Computed values

[WC] La2AlLuO6 (space group Pm), -1% [001] uniaxial strain (remark: doubtful): hole effective mass m_h* harmonically averaged over directions = 1.950 m0
[v2-sregTM] WAlO4 (space group C2/m), +2.4% biaxial strain in the (001) plane, other dimensions held (remark: doubtful): hole effective mass m_h* harmonically averaged over directions = 8.128 m0
[PBEsol] Cs2NiCl5 (space group P4/mmm) (remark: doubtful): hole effective mass m_h* harmonically averaged over directions = 0.307 m0
[rev-vdW-DF2] ZnAl2Se4 (space group R-3m), (0001) in-plane biaxial strain of +3%: hole effective mass m_h* harmonically averaged over directions = 0.745 m0, strain energy = 14.70 meV atom⁻¹, mean in-plane stress σ_∥ (positive = tensile) = 3.215 GPa
[rVV10] C16H10CdN4S4 (space group C2) (remark: doubtful): hole effective mass m_h* harmonically averaged over directions = 3.924 m0
[vdW-DF-cx] Cd4Se3Te (space group Cm), +2.4% biaxial strain in the (100) plane: hole effective mass m_h* harmonically averaged over directions = 0.169 m0, strain energy = 7.476 meV atom⁻¹, mean in-plane stress σ_∥ (positive = tensile) = 1.668 GPa
[PBEsol] BaSrZr2O6 (space group R3m) (remark: doubtful): hole effective mass m_h* harmonically averaged over directions = 1.322 m0
[TM] KCN (space group R3m), at 20 gigapascals: hole effective mass m_h* harmonically averaged over directions = 2.605 m0
[LDA] β-O: hole effective mass m_h* harmonically averaged over directions = 2.956 m0, maximum atom-resolved spin moment = 0.804 Bohr magnetons
[rVV10] C2H6N4S2 (space group P21/c): hole effective mass m_h* harmonically averaged over directions = 2.385 m0
[TPSS] orthorhombic tridymite (SiO2) (space group C2221) (remark: doubtful): hole effective mass m_h* harmonically averaged over directions = 2.147 m0
[LDA] SrS (space group Pm-3m): hole effective mass m_h* harmonically averaged over directions = 0.416 m0
[HSE06+D3] AsCl5 (space group C2/m), at 2 GPa (remark: doubtful): hole effective mass m_h* harmonically averaged over directions = 1.443 m0
[SOGGA] YTaN2O (space group Pmc21), at 5 gigapascals: hole effective mass m_h* harmonically averaged over directions = 1.308 m0
[rVV10] Ar (space group Fm-3m), at 4.5 gigapascals (remark: doubtful): hole effective mass m_h* harmonically averaged over directions = 1.458 m0
[r2SCAN] BaSrHfS4 (space group Cmmm), +0.5% biaxial strain in the (001) plane (remark: doubtful): hole effective mass m_h* harmonically averaged over directions = 0.890 m0
[r2SCAN] antifluorite Mg2C, (001) in-plane biaxial strain of -2.25%: hole effective mass m_h* harmonically averaged over directions = 0.691 m0, strain energy = 13.38 meV atom⁻¹, mean in-plane stress σ_∥ (positive = tensile) = -7.511 GPa
[LDA] C18H8Se4 (space group P21/c), on the lattice of C18H8S4: hole effective mass m_h* harmonically averaged over directions = 1.098 m0
[r2SCAN] cubic K2TeBr6, -2% [001] uniaxial strain: hole effective mass m_h* harmonically averaged over directions = 1.327 m0, strain energy = 0.573 meV atom⁻¹, uniaxial stress (tension positive) = -0.254 GPa
[LMBJ] BeGePSb (space group Cc): hole effective mass m_h* harmonically averaged over directions = 0.209 m0
[PBEsol] LiAgHgSiS4 (space group Pc): hole effective mass m_h* harmonically averaged over directions = 1.028 m0
[r2SCAN] ScHOSe (space group P21/m), on the lattice of LuHOSe (remark: doubtful): hole effective mass m_h* harmonically averaged over directions = 0.733 m0
[r²SCAN+D3(BJ)] C6H10Br2HgN2S4 (space group P-1), at 6 gigapascals: hole effective mass m_h* harmonically averaged over directions = 1.717 m0
[LDA] C2H9N11O8 (space group C2/c), at 1 gigapascals: hole effective mass m_h* harmonically averaged over directions = 5.074 m0